Computed values

formula, symmetry, case, theory, remark, result
wurtzite zinc(II) oxide, "P63mc, no. 186", "Cr_Zn, 300 K, defect conc. 1E20/cm3, q = +1, 3 unpaired e⁻, relaxation-time approx., excl. free-carrier scattering", HSE06 (partly with r2SCAN force constants) + T-matrix and Boltzmann transport, the same calculation in r2SCAN missed its lab check on dopants that give free carriers; the defect's scattering is probably a little low; leaves out scattering by the defect's spin or reorientation, phonon frequency at 50% cumulative lattice thermal conductivity 2.1 THz; phonon mean free path at 50% cumulative thermal conductivity 92 nm
amorphous oxide of In and Ga in the atomic ratio 1:5, -, "In atom (bonded to 5 O; to 4 O without the defect; 3.99 Å from the defect) at interstitial H (charge -1; as H on metal; nearest metals Ga at 1.7 Å, In at 1.8 Å, Ga at 2.3 Å, In at 2.8 Å and Ga at 3.6 Å)", DFT (r2SCAN), "such values missed their lab check, which had only other elements; a learned potential made the glass; usually not the lowest form at this charge", quadrupole coupling constant C_Q of ¹¹⁵In 253 MHz; electric field gradient asymmetry parameter 0.84
gaseous AlCpH2, -, name: (cyclopentadienyl)dihydridoaluminium, G0W0@ωB97X-D3(BJ)//ωB97X-D3(BJ), -, "EB of occupied level 1 (numbered from the HOMO, degenerate levels grouped) 8.7 eV"
distorted form of the adsorbate-free c-TaN(100) surface, -, "C atom (in C12H30N4W; bonded to 3 H and N; one of 4 alike) of reacted W(NtBu)2(NMe2)2 (split into C10H24N3W (on N and Ta) and C2H6N (on Ta)), adsorbate coverage of 0.65 per nm²", r2SCAN+rVV10, "the thin slab distorts; the surface is metastable, as it has a lower form; other products may be lower", shortest C–H bond 1.09 angstrom; longest C–H bond length 1.11 angstrom; bonded C–N distance 1.46 angstrom; height z (z = 0 at the top heavy atom of the adsorbate-free surface) 2.2 angstrom
Ru(CH2CHCHCH2)(CO)3 adsorbed on Ru(0001) already carrying 7.5 CO adsorbates per square nanometre, -, cell cross-section 1.59 nm^2, rev-vdW-DF2, this method missed its lab check on clean surfaces; a ligand is bound by another atom than usual; it binds differently on the clean surface, ΔE_ads relative to the clean surface (positive = weaker adsorption) 1.08 eV
gaseous HfI(NMe2)2, -, name: bis(dimethylamido)iodohafnium, binary-encounter-Bethe (BEB) theory on G0W0 levels//ωB97X-D3(BJ), not checked against measurements, electron-impact TICS at 50 eV 27.6 Å²; electron-impact TICS at 70 eV 28.3 Å²; electron-impact TICS at 100 eV 26.8 Å²; electron-impact TICS at 200 eV 20.6 Å²; electron-impact TICS at 500 eV 11.8 Å²; electron-impact TICS at 1000 eV 7.12 Å²
regular silicon–oxygen bond near the interface of HfO2/SiO2 on Si0.75Ge0.25(001) strained to silicon, -, "1.7 Å into the amorphous SiO2 from interface 1, the upper (001) face of Si0.75Ge0.25 against SiO2, total charge 0, reaction: among the atoms of Si-O + H2O, a step that breaks Hf-O and O-H and forms O-H and Si-O", DFT (r2SCAN), one path at one site in one model; an end point may not be fully relaxed; not checked against measurements, "EIS − E(site⁰) − E(H2O, gas) -1.64 eV; energy change from the isolated neutral site and gaseous H2O to the final state 0.75 eV"
amorphous oxide of In and Ga in the atomic ratio 2:1, -, "O atom (bonded to 4 In; 2.93 Å from the defect) at interstitial H (charge -1; as H on metal; nearest metals In at 1.7 Å, In at 2.7 Å, In at 2.9 Å, In at 3.3 Å and In at 3.4 Å)", LAK on r2SCAN geometries, such values missed their lab check; a learned potential made the glass; usually not the lowest form at this charge; includes a lasting rearrangement of the glass, ¹⁷O quadrupole coupling constant (C_Q) -3.26 MHz
"GaN(0001), with three Cl for every four top Ga atoms", -, "one impact of a neutral 15 eV Ar atom, incident along the normal, on a line that passes 1.42 Å from Cl 1.8 Å above the top and 0.16 Å from Ga 0.1 Å below the top, slab at 0 K, depths below the host's highest atom, negative above it", r2SCAN molecular dynamics, "one trajectory, not a mean", projectile–nearest-atom separation at 46.4 fs 2.34 angstrom; projectile–nearest-atom separation at 63.1 fs 2.02 angstrom; projectile–nearest-atom separation at 127.7 fs 2.94 angstrom; projectile–nearest-atom separation at 150.1 fs 3.12 angstrom; projectile–nearest-atom separation at 169.8 fs 3.21 angstrom; projectile–nearest-atom separation at 209.1 fs 3.57 angstrom
elementary step Si2H6* → 2 SiH3* on a tetragonal MoSi2(112) slab with Si termination and 6.5 Br/nm² preadsorbed, -, cell cross-section 1.24 nm^2, harmonic transition-state theory on RPBE//rev-vdW-DF2, the layer has a lower arrangement that the search missed; the surface itself rearranges; DFT didn't follow the whole path, "log10 of the reactive sticking coefficient at 300 °C, neglecting site blocking by the layer -32.1"
"amorphous mixed oxide of indium, gallium and zinc in the atomic proportions 5:1:6", -, "O atom (bonded to 4 In at 2.13 to 2.38 Å), no defects, quench #6", r2SCAN with semicore states, such values missed their lab check; a learned potential made the glass, ¹⁷O quadrupole coupling constant (C_Q) -2.36 MHz
"stack of α-In2Se3-type Ga2Se3 (fourfold side up), α-In2Se3-type Ga2Se3 (fourfold side down) and α-In2Se3-type Ga2Se3 (fourfold side up) (bottom to top) in AcBbA BcCaB CbAaC stacking", -, "stacking listed bottom to top, anions in uppercase", optB86b-vdW, not checked against measurements; sensitive to the choice of valence shells, interlayer adhesion energy per interface 19.72 meV Å⁻²
reaction Al(C2H5)3* → Al(C2H5)2* + C2H5* on Al-terminated RuAl(100) precovered with 2.5 acac per nm², -, "1.61 nm² cell, acac: acetylacetonate", harmonic transition-state theory on rev-vdW-DF2, "this method missed its lab check on clean surfaces' barriers; may be too fast, as any rise to the separated fragments isn't counted", "log10(kf/s⁻¹) at 200 °C 0.8; log10(kf/s⁻¹) at 300 °C 2.9; log10(kf/s⁻¹) at 400 °C 4.5; log10 of the reactive sticking coefficient at 300 °C, neglecting site blocking by the layer -8.5"
Si-C bond breaking by aqueous F⁻/NH4⁺ etchant in the Si(OH)2F-CH3 cluster model of low-k carbon-doped oxide, -, "explicit solvation by 3 extra waters, 1 molar etchant in preassociated form, associative channel", ωB97M-V/SMD//B3LYP-D4, this method missed its lab check, activation free energy at 25 °C (largest rise from the reactants or any earlier minimum) 169.0 kJ/mol; per-bond log10 TST rate (rate in s⁻¹) for 1 M preassociated etchant at T = 25 °C -16.8
cubic yttrium(III) oxide, "Ia-3, no. 206", "H_i-H_i associate, charge -1, spin 1/2, about C3 symmetry, nucleus: H with 6 O at 2.40 to 2.54 Å and 4 Y at 2.45 to 2.49 Å, part of the defect and with the most spin", r2SCAN on HSE06 geometries, this charge is never the stable one, isotropic hyperfine constant a of the ¹H nucleus 1111 MHz; ¹H anisotropic hyperfine constant b (A∥ = a + 2b) 0.92 MHz; spin-up minus spin-down electron count in the atom's Voronoi cell 0.588 electrons
a single Fe adatom on W(100), -, -, transition-state theory on RPBE with r2SCAN+rVV10's prefactor, "the same calculation in r2SCAN+rVV10 missed its lab check on barriers; the prefactor is assumed, and may be tenfold off", "site-exchange rate per path with a top-layer atom, 25 °C 1.8e-16 s⁻¹; site-exchange rate per path with a top-layer atom, 100 °C 9.3e-11 s⁻¹; site-exchange rate per path with a top-layer atom, 250 °C 0.00030 s⁻¹; site-exchange rate per path with a top-layer atom, 400 °C 1.2 s⁻¹"
fluorinated rutile SnO2(110) (9.3 F/nm²), -, "top Sn atom (originally bonded to 5 O and 1 F) carrying 1 N2H4, 1.29 nm^2 surface supercell", r2SCAN+rVV10, a state may be metastable; sensitive to the slab's thickness, "Sn Bader charge 2.51 e; Q_Bader(ligands, total) 0.31 e; distance the Sn atom is displaced outwards -0.07 angstrom; shortest tin–surface bond length 2.05 angstrom; no. of Sn-surface bonds left 5"
unsupported 6-cation-layer HfO2 (-111) slab cleaved from the monoclinic P21/c phase, -, "with 2 H2O taken up on each face, doped with 2 N for O and 1 O vacancy per 44 Å² cell, dopants in the middle layers", r2SCAN+rVV10, not checked against measurements; sensitive to the arrangement of H, absolute difference in vacuum-level step between the doped and undoped films 0.31 eV
bilayer of GaSe-type Ga2SeTe (Se-Ga-Ga-Te from the bottom) on ZrSe2 in AbC CbbC stacking, -, "site letters run upward, cations lowercase and anions uppercase, layers constrained to equal in-plane lattice constants", DFT-LDA, "not checked against measurements; rough, as the gap is nearly or fully closed", energy relative to AbC AccA stacking 73.40 meV per unit cell; spacing of the atomic planes bounding the van der Waals gap 3.609 angstrom; electrostatic potential difference (vacuum above minus vacuum below) 540.9 mV
amorphous oxide of In and Zn in the atomic ratio 1:5, -, "In atom (bonded to 5 O; 3.09 Å from the defect) at an O vacancy with one H 2.2 Å away (charge -1; as H on metal; the missing O was bonded to 4 Zn; the metals nearest to the vacant site are Zn at 1.6 Å, Zn at 1.6 Å, Zn at 1.9 Å, Zn at 2.3 Å and Zn at 3.4 Å)", HSE06 on r2SCAN geometries, "such values missed their lab check, which had only other elements; a learned potential made the glass; it may ionize in a larger cell; metals trap two of the electrons, and in HSE06 such forms are almost never as stable as charge +1; the sign means little, as η is near 1", quadrupole coupling constant C_Q of ¹¹⁵In -127 MHz
2H-aluminium nitride, -, "Ca_Al-Ti_Al associate, minimum-energy configuration at every charge state", DD-r2SCAN, not checked against measurements, "lowest principal elastic dipole moment at charge 0 (positive sign: defect expands the lattice) 14.6 eV; intermediate principal elastic dipole component, charge 0 (sign convention: positive = expansive) 23.2 eV; largest eigenvalue of the defect force-dipole tensor at charge 0 (positive when the defect expands the lattice) 23.9 eV"
fully OH-covered Si-face 4H-SiC(0001) surface (one OH on each surface Si), -, "band of the symmetric Mo-O stretch of O bonded to Mo (one mode per cell) at the reacting site after the step O-H* + MoO2Cl2 → O-MoO2Cl* + HCl, supercell cross-section 1.0 nm²", r2SCAN+rVV10, an idealized termination; the product may have lower forms, mean length of the bonds involved in the stretch 1.686 angstrom; Cartesian interatomic force constant along the bond 48.2 eV/Å²; assigned motion's contribution to the vibrational band 75 %
"amorphous mixed oxide of indium, gallium and zinc in the atomic proportions 3:2:1", -, "O atom (bonded to 2 In and 1 Ga; 3.01 Å from the defect) at an O vacancy (charge 0; the missing O was bonded to 2 In, 1 Ga and 1 Zn; nearest metals Zn at 1.5 Å, Ga at 1.7 Å, In at 2.2 Å, In at 2.7 Å and In at 3.2 Å)", DFT (r2SCAN), such values missed their lab check; a learned potential made the glass, ¹⁷O quadrupole coupling constant (C_Q) 3.01 MHz; electric field gradient asymmetry parameter 0.67
gaseous ScCp3, -, name: tris(cyclopentadienyl)scandium, binary-encounter-Bethe (BEB) theory on G0W0 levels//ωB97X-D3(BJ), not checked against measurements, maximum total EI cross section 41.4 Å²; peak position of the electron-impact ionization cross section 70 eV
amorphous oxide of In and Ga in the atomic ratio 3:1, -, "Ga atom (bonded to 4 O; 2.90 Å from the defect) at interstitial H (charge -1; as H on metal; nearest metals Ga at 1.6 Å, Ga at 2.9 Å, In at 2.9 Å, In at 3.0 Å and Ga at 3.2 Å)", DFT (r2SCAN), "not checked against measurements; a learned potential made the glass; usually not the lowest form at this charge; without the cell's charged background, about 0.2 eV higher per unit of positive charge; with the core hole its sign may differ", initial-state Ga 1s binding energy relative to the average for gallium in the defect-free film -0.10 eV; initial-state Ga 1s core-level binding energy shift relative to the same atom in the defect-free structure -0.07 eV
rhombohedral barium titanium oxide, -, Mg_Ba, DD-RSH-CAM, a further charge may be stable, lowest charge state that is stable 0.00 e
"amorphous mixed oxide of indium, gallium and zinc in the atomic proportions 1:4:1", -, "O atom (bonded to 3 Ga; 3.02 Å from the defect) at interstitial H (charge -1; as a hydroxyl; nearest metals Ga at 2.3 Å, Zn at 2.6 Å, Ga at 2.6 Å, In at 2.8 Å and Zn at 2.9 Å)", DFT (r2SCAN), "such values missed their lab check; a learned potential made the glass; metals trap two of the electrons, and in HSE06 such forms are almost never as stable as charge +1; includes a lasting rearrangement of the glass", ¹⁷O quadrupole coupling constant (C_Q) 5.65 MHz; electric field gradient asymmetry parameter 0.54
N vacancy close to the SiO2/Al0.25Ga0.75N interface for the two polar orientations of Al0.25Ga0.75N, -, "3.9 Å into the Al0.25Ga0.75N from interface 1, the metal face, (0001), of Al0.25Ga0.75N against SiO2, at a site bonded to 2 Al + 2 Ga", hybrid DFT (HSE06), one site in one model; this method missed its lab check, "69Ga isotropic hyperfine interaction at the main spin-bearing atom, charge state +2 111.7 MHz"
a-Ta2O5 surface with an areal OH density of 4.7 × 10¹⁴ cm⁻², -, "reaction O-AlMe2* + H2O → O-AlMe(OH)* + CH4 (co-reactant's ligand exchange; following O-H* + AlMe3 → O-AlMe2* + CH4; the grafted Al is bonded to one O and one OH of the surface), slab area 1.27 nm² per cell", HSE06-D3(BJ)//r2SCAN+rVV10, not checked against measurements; one patch of a glass that a learned potential made, "binding energy of the reactant to the surface (negative if bound) -0.86 eV; reaction energy after byproduct desorption, relative to the separated reactants -1.32 eV; reaction energy ΔE at the best site sampled, with reactants and products at infinite separation -1.39 eV; relative energy of the adsorbed product state before desorption (separated reactants = 0) -1.50 eV; ΔE for desorption of the volatile product 0.18 eV"
interstitial Ga near the a-Al2O3/a-InGa3Zn2O8 interface, -, "6.8 Å into the amorphous InGa3Zn2O8 from interface 1, bonded to 4 O at charge +3, bonded to 1 In + 3 O at charge +1, Fermi level at the VBM of amorphous InGa3Zn2O8, against α-Ga", DFT (r2SCAN), one site in one model; includes a wider rearrangement of the stack; not checked against measurements, defect formation energy E_f for q = +2 -2.86 eV
the reaction Rh(CH2CHCHCH2)(Cp)* → Rh(CH2CHCCH2)(Cp)* + H* on Rh(211) precovered with 7.9 O per nm², -, 1.78 nm² cell, harmonic transition-state theory on optB88-vdW//rev-vdW-DF2, "the same calculation in rev-vdW-DF2 missed its lab check on clean surfaces' barriers; the surface itself rearranges; the layer rearranges into a higher form than its reference, and a lower one may exist; may be too fast, as any rise to the separated fragments isn't counted", "log10(kf/s⁻¹) at 200 °C 4.0; log10(kf/s⁻¹) at 300 °C 5.7; log10(kf/s⁻¹) at 400 °C 7.0; log10 of the reactive sticking coefficient at 300 °C, neglecting site blocking by the layer 0.0"
the second intermediate in the aqueous cleavage of the Si-O bond of SiF3-OSiH3 (a cluster model of SiO2) by acid hydrolysis with H3O⁺, -, "2 further explicit waters, etchant at 1 mol/L, associative path; at this point: adduct", B3LYP-D4/C-PCM, -, Si–O_LG distance (LG: leaving group) 1.886 angstrom